Y₂Sc₂Ga₂O [No. 139] / r2SCAN meta-GGA / V/N 20.3 Å^3/atom
Sr3Ga2O6 [R-3] / HSE06 hybrid DFT / calculated bandgap 4.42 eV
Sr₂TiPt₇P₃(0 0 1) slab [No. 119] / the study of adsorption in HSE06 (starting from r2SCAN's structures) / energy of adsorption of CO from the Heyd–Scuseria–Ernzerhof (HSE06) functional -1.381 eV
CaPbTe₂ [No. 123] / r2SCAN+rVV10 / crystallographic density Dx 6.26 g/cm3 / energy relative to competing phases 8 meV/atom / E_coh 3.76 eV per atom
LaCr₄N₄ [No. 87], V_N× / r2SCAN+rVV10 / ΔM_tot per vacancy 0.80 Bohr magnetons
K2NiF4-type Ca₂GeO₄(0 0 1) slab / r2SCAN+rVV10 / γ_surf 1.16 J m⁻²
Ba(C2H2O4)(C2O4)·2H2O [C2/c] / r2SCAN meta-GGA / formation energy -1.36 eV per atom
AgCu₃In₄Te₈ [No. 1] / r2SCAN+rVV10 / B0 50 GPa
Ba₂CoF₆ [No. 64] / r2SCAN meta-GGA (remark: with most of the surface rearranged) / mean specific surface energy of the Wulff polyhedron 0.506 J m⁻² / area fraction of the dominant facet family in the Wulff shape 80 % / Wulff shape flatness 1.02 / elongation of the equilibrium crystal shape 1.01 / degree of sphericity of the equilibrium crystal habit 0.90 / formation energy E_f of 5 nm NPs -3.483 eV per atom
KAlSb₄ [No. 62] / r2SCAN meta-GGA / B0 24 GPa
olivine-type Mg₂GeSe₄ / r2SCAN meta-GGA / V/N 24.0 Å^3/atom
Mg₂Al₂Se₃S₂ [No. 164] / DD-RSH-CAM with spin-orbit coupling / calculated minimum direct energy gap less the fundamental gap with the dielectric-dependent range-separated hybrid DD-RSH-CAM 0.05 eV